Computed values

crystal	system	method	remark	transition level above valence band of amorphous ZrO2 (+2/+1) [eV]	transition level above valence band of amorphous ZrO2 (+1/-1) [eV]
Al on Zr's site near the interface of amorphous ZrO2 on amorphous Al2O3	1.3 Å into the amorphous ZrO2 from interface 1, at a site bonded to 7 O	TASK	one site in one model; the glass itself may hold the carrier; involves a charge at which the stack's own anions bond to each other; not converged with the cell's size; the same calculation in HSE06 missed its lab check	0.41	0.79